First-principles data

Formula	Space group	Case	Functional	Remark	Result
SnMgAg2S4	P-42m, #111	missing tin atom (v(Sn)), growth conditions giving the lowest defect formation energy	r²SCAN with HSE06 band edges	further charges may be stable	charge-state +2 formation energy (EF at the VB maximum) 1.34 eV; charge-state +1 formation energy (EF at the VB maximum) 2.01 eV; charge-state 0 formation energy (EF at the VB maximum) 2.92 eV; charge-state -1 formation energy (EF at the VB maximum) 4.51 eV; charge-state -2 formation energy (EF at the VB maximum) 6.02 eV; charge-state -3 formation energy (EF at the VB maximum) 7.90 eV
BiBaBS4	C2/m, #12	sulfur-on-boron antisite defect (S(B)), growth conditions giving the lowest defect formation energy	r²SCAN with HSE06 band edges	-	charge-state +1 formation energy (EF at the VB maximum) -0.51 eV; charge-state 0 formation energy (EF at the VB maximum) 1.34 eV; charge-state -1 formation energy (EF at the VB maximum) 2.29 eV